Compound, Symmetry, Case, Functional, Result
SrBaAsCl, "R3m, rhombohedral", -, PET-OMat-S (machine-learned potential), compression modulus 26 GPa
Li2ZnSnTe4, I-42m, -, DFT-PBEsol, lowest zone-center optical phonon frequency (negative if imaginary) 43.88 cm-1; average lattice thermal conductivity at room temperature 4.237 W/m-K; 300 K lattice thermal conductivity (LTC) transverse to the c axis 5.238 W/m-K; orientation-averaged phonon thermal conductivity at room temperature for isotopically pure material 4.344 W/m-K
Cd4Hg2S3Te2Se, "Cm, monoclinic", -, DFT-r2SCAN, maximum phonon frequency at Γ (simulation cell) 277.1 cm-1; Cd4Hg2S3Te3–Cd4Hg2S3Se3 mixing energy (Cm endmembers as reference) 8.954 meV atom⁻¹
HfPtNiZn, "F-43m, cubic", -, DFT-r2SCAN, length of lattice vector a 6.222 Å; D_calc 13.72 g/cm^3; mean nearest-neighbour distance 2.694 Å
Pb3Ge3Si2, "Pmm2, orthorhombic", -, LAK, DOS within ~0.2 eV of EF 0.121 states/eV per atom
HfZrMoRh, "F-43m, cubic", -, PET-OMat-S (machine-learned potential), polycrystalline longitudinal sound velocity 4.819 km s⁻¹; polycrystalline transverse sound velocity 2.456 km s⁻¹; Debye temperature ΘD from the average sound velocity 313.7 K
Cd3Hg3Se2Te4, "Cm, monoclinic", -1.2% uniaxial strain parallel to [010], DFT-PBEsol, E_strained − E_unstrained 0.591 meV atom⁻¹; longitudinal stress in uniaxial tension (+) or compression (−) -0.488 GPa
ordered GaAs0.25Sb0.75, "P3m1, trigonal", constrained to the In4AsSb3 lattice, DFT-r2SCAN, lowest zone-center optical phonon frequency (negative if imaginary) 39.98 cm-1
ordered Hf0.5Zr0.5STe, "Cm, monoclinic", "+2% equibiaxial strain in (100), other strain components zero", HSE06+D3(BJ), calculated Eg^dir 0.835 eV; E_strained − E_unstrained 7.742 meV atom⁻¹; half-trace of the in-plane stress tensor (compression negative) 2.417 GPa
YScN2, "Pmmn, orthorhombic", -, DFT-r2SCAN, largest Sc–ligand distance in the first coordination shell 2.368 Å
Co3InAl2, P4/mmm, -, MACE-MPA-0 (machine-learned potential), compression modulus 159 GPa
ordered TiPtGe0.25Si0.75, "I-42m, tetragonal", -, DFT-PBEsol, lowest zone-center optical phonon frequency (negative if imaginary) 109.3 cm-1